## PdAs in P6₃/mmc
r2SCAN results
average atomic basin volume of palladium from Bader analysis: 16.5 Å³
average atomic basin volume of arsenic from Bader analysis: 18.4 Å³

## MgNi5Ga4 in P4/mmm
r2SCAN results
average atomic basin volume of magnesium from Bader analysis: 5.5 Å³
average atomic basin volume of nickel from Bader analysis: 14.0 Å³
average atomic basin volume of gallium from Bader analysis: 11.9 Å³

## SrCa₂MgAg₄ in R-3m
r2SCAN results
average atomic basin volume of strontium from Bader analysis: 21.0 Å³
average atomic basin volume of calcium from Bader analysis: 14.9 Å³
average atomic basin volume of magnesium from Bader analysis: 8.7 Å³
average atomic basin volume of silver from Bader analysis: 35.0 Å³

## zircon-type TbAsO₄
r2SCAN results
average atomic basin volume of terbium from Bader analysis: 13.2 Å³
average atomic basin volume of arsenic from Bader analysis: 7.6 Å³
average atomic basin volume of oxygen from Bader analysis: 14.6 Å³

## Ca2HfTaP4 in P2/m
r2SCAN results
average atomic basin volume of calcium from Bader analysis: 13.0 Å³
average atomic basin volume of hafnium from Bader analysis: 13.3 Å³
average atomic basin volume of tantalum from Bader analysis: 14.2 Å³
average atomic basin volume of phosphorus from Bader analysis: 26.7 Å³

## BaNdFe2O5 in Pmma
r2SCAN+U results
average atomic basin volume of barium from Bader analysis: 22.4 Å³
average atomic basin volume of neodymium from Bader analysis: 15.6 Å³
average atomic basin volume of iron from Bader analysis: 9.5 Å³
average atomic basin volume of oxygen from Bader analysis: 13.0 Å³

## Pa₂InSb₃ in P-4m2
r2SCAN+rVV10 results
average atomic basin volume of protactinium from Bader analysis: 22.9 Å³
average atomic basin volume of indium from Bader analysis: 22.9 Å³
average atomic basin volume of antimony from Bader analysis: 30.7 Å³

## Ag₃ZnAl₄ in Immm
r2SCAN results
average atomic basin volume of silver from Bader analysis: 23.3 Å³
average atomic basin volume of zinc from Bader analysis: 15.8 Å³
average atomic basin volume of aluminum from Bader analysis: 12.9 Å³

## La₃Al₄Si₆ in P-3m1
r2SCAN results
average atomic basin volume of lanthanum from Bader analysis: 23.0 Å³
average atomic basin volume of aluminum from Bader analysis: 8.7 Å³
average atomic basin volume of silicon from Bader analysis: 29.9 Å³

## Co₆AlSi in P4/mmm
r2SCAN results
average atomic basin volume of cobalt from Bader analysis: 11.9 Å³
average atomic basin volume of aluminum from Bader analysis: 5.2 Å³
average atomic basin volume of silicon from Bader analysis: 11.3 Å³

## Rb₂PtS₂ in Immm
r2SCAN+rVV10 results
average atomic basin volume of rubidium from Bader analysis: 25.9 Å³
average atomic basin volume of platinum from Bader analysis: 23.6 Å³
average atomic basin volume of sulfur from Bader analysis: 26.8 Å³

## La2NiSn3 in Cm
r2SCAN results
average atomic basin volume of lanthanum from Bader analysis: 24.6 Å³
average atomic basin volume of nickel from Bader analysis: 18.7 Å³
average atomic basin volume of tin from Bader analysis: 29.2 Å³